Calculated properties

At the DFT (LDA) level, a free-standing 2D crystal of hexagonal S2 W1 (space group P63/mmc, No. 194) (1 layer) shows a cleavage energy of 0.34 J/m2.